Simulation summary

We ran r²SCAN+rVV10 on tetragonal CuCd2GaTe4 (I-4, No. 82) (temperature: 300) and found that its c-axis lattice thermal conductivity at 300 K from the Boltzmann transport equation with r2SCAN is 4.33 W/mK.
We ran r²SCAN+rVV10 on rhombohedral CdIn4P4S (R3m, No. 160) (temperature: 300, grain: 20) and found that its c-axis lattice thermal conductivity at 300 K from the Boltzmann transport equation with r2SCAN is 15.76 W/mK.